Computed values

Compound, Space group, Theory, Formation energy [eV/atom]
Ba4SbBr3, "P2/c, No. 13", r²SCAN+rVV10, -1.84
CrCu3Au12, "P4/mmm, No. 123", r2SCAN, -0.03